Calculated properties

Formula & Space group & Functional & Result \\
\hline
MnLi$_2$SiTe$_4$ & I$\bar{4}$2m, no. 121 & PET-OMat-S (machine-learned potential) & elastic stiffness c44 13.58 GPa; isotropic Poisson ratio (VRH) 0.309; v$_L$ (polycrystal) 3.261 km/s; aggregate shear-wave velocity V$_S$ 1.715 km/s; θ$_D$ from the mean sound velocity 183.8 K \\
Nb$_{15}$Sn & Pm$\bar{3}$m, no. 221 & r2SCAN meta-GGA & density of states N(E) averaged over approximately E$_F$ ± 0.4 eV 1.101 states/eV per atom \\